The (001) surface of iron palladium (P4/mmm, #123) was studied in r2SCAN meta-GGA, where its surface formation energy equals 1.69 J/m^2.
SrZrN2 (strontium zirconium nitride) (P4/nmm, #129) was studied in r2SCAN meta-GGA, where its V/N equals 17.0 Å³/atom.
Within r2SCAN meta-GGA, In2Si5N8 (Pmn21) is found to have a heat of formation of -0.86 eV/atom.
Within r2SCAN meta-GGA, the Rb-Pd compound RbPd2 (Fd-3m, #227) is found to have a V/N of 21.2 Å³/atom.
the Tm-Zr-Ga compound TmZrGa4 (Imm2, #44) was studied in r2SCAN meta-GGA, where its modulus of rigidity (G) equals 66 GPa and its elastic modulus (E) equals 164 GPa.
The (01-12) surface of Rb3AuSe2 (rubidium gold selenide) (R-3c, #167) was studied in r²SCAN+rVV10, where its surface formation energy equals 0.32 J/m^2.
Within r²SCAN+rVV10, K10H(CH3)(CN2)4 (P-1) is found to have a calculated band gap of 3.86 eV.
AgIrO3 (silver iridium oxide) (Fd-3m, #227) was studied in r2SCAN meta-GGA, where its net spin moment equals 0.00 μB per atom.
Within r²SCAN+rVV10, Ca3GeSe2S2 (Cm, #8) is found to have a heat of formation of -1.84 eV/atom.
Within r²SCAN+rVV10, SrTm2Se4 (strontium thulium selenide) (Pnma, #62) is found to have a heat of formation of -2.28 eV/atom.
The (11-20) surface of Li-Ni-Sn compound LiNi2Sn2 (P-3m1, #164) (nonmagnetic calculation) was studied in r2SCAN meta-GGA, where its electron work function equals 4.20 eV.
Within r2SCAN meta-GGA, Hg2Mn2O7 (Fd-3m) is found to have a calculated band gap of 0.00 eV.
Within r2SCAN meta-GGA, the (100) surface of Pa3Ge (protactinium germanide) (I-42m, #121) is found to have a surface formation energy of 1.56 J/m^2.
Within r2SCAN meta-GGA, ScZrC2 (scandium zirconium carbide) (R-3m, #166) is found to have a compression modulus of 190 GPa.
Within RPBE, the (101) surface of LiNb6O12 (lithium niobium oxide) (P-1, #2) is found to have an adsorption energy of intact N2 (RPBE) of -0.58 eV.
The (110) surface of BaSnAs2 (barium tin arsenide) (I-42d, #122) was studied in r²SCAN+rVV10, where its E_vac − E_VBM equals 3.97 eV.
The (001) surface of InSbO2F4 (P21/c, #14) was studied in HSE06, as a correction to r²SCAN+rVV10 (remark: from the mean of two faces 0.7 eV apart), where its ionisation potential at the HSE06 level equals 9.83 eV and its EA (HSE06, most stable surface) equals 6.26 eV.
Within RPBE, the (110) surface of Ni-Cd compound NiCd2 (I4/mcm, #140) (slab: large) (remark: relaxed again into space group P4/mmm, with a volume 21% larger than its try's) is found to have an E_ad of H using RPBE of -0.36 eV.
Within r2SCAN meta-GGA, B3AsO6 (C2/c, #15) is found to have a net spin moment of 0.00 μB per atom.
ordered Hf0.5Ti0.5O2 (C2/m, #12) was studied in HSE06 hybrid DFT, where its calculated minimum direct energy gap equals 4.35 eV.
TaNi (Pmma) was studied in r2SCAN meta-GGA (remark: the magnetic order is undecided), where its net spin moment equals 0.20 μB per atom.
Within r2SCAN meta-GGA, the (11-2) surface of Hf-Ni-Pt compound Hf3NiPt2 (C2/c, #15) (nonmagnetic calculation) is found to have a surface formation energy of 1.77 J/m^2.
SmIrIn (Pnma) was studied in r2SCAN meta-GGA, where its V/N equals 21.9 Å³/atom.
Within r2SCAN meta-GGA, the (001) surface of Ru-Pt compound Ru3Pt2 (P4/nmm, #129) (remark: on (001), next to Pt) is found to have a r2SCAN activation energy for dissociation of adsorbed H2O of 1.14 eV, a r2SCAN activation energy for H2O dissociation from the gas phase of 0.83 eV, a r2SCAN final-state (FS) energy of H2O split into neighbouring adsorbates of -0.05 eV and a transition-state energy E_TS for dissociative adsorption of H2O (r²SCAN) of 0.83 eV.
In2CrTe4 (indium chromium telluride) (P-3m1, #164) was studied in r²SCAN+rVV10, where its heat of formation equals -0.40 eV/atom.
Ag48In15P (silver indium phosphide) (P-6m2, #187) was studied in r2SCAN meta-GGA, where its compression modulus equals 93 GPa.
H at an interstitial site (H_{i}) in Mg4Zn3O7 (magnesium zinc oxide) (P63, #173) was studied in r²SCAN, against HSE06's band edges, where its donor CTL below the CB minimum equals 0.25 eV, its ionisation energy of the defect's deepest level with respect to the closer band edge equals 0.25 eV, its acceptor ionization energy ΔE_A from the valence band edge equals 3.75 eV and its defect formation energy of the +1 hydrogen interstitial at the valence band edge with respect to gaseous H2 equals -1.29 eV.
Within r2SCAN meta-GGA, the (110) surface of NaSrPd6Si (sodium strontium palladium silicide) (F-43m, #216) is found to have an electron work function of 3.81 eV.
LuCu3O6 (lutetium copper oxide) (C2/m, #12) was studied in r2SCAN meta-GGA, where its r2SCAN electronic dielectric constant equals 13.73.
He at an interstitial site (He_{i}) in Ca2Pd5O12 (calcium palladium oxide) (P-1, #2) was studied in r2SCAN meta-GGA (remark: in a cell of 19 atoms), where its He binding energy (one added atom) equals -0.32 eV and its ΔV_rel(He_i) equals 3.3 Å3.
Ta3Ni4Si2 (tantalum nickel silicide) (Cmcm, #63) was studied in r²SCAN, from the Fermi surface, where its average plasma frequency ω_p equals 1.81 eV.
KY4Ge5 (potassium yttrium germanide) (Cmcm, #63) was studied in r2SCAN meta-GGA, where its heat of formation equals -0.79 eV/atom.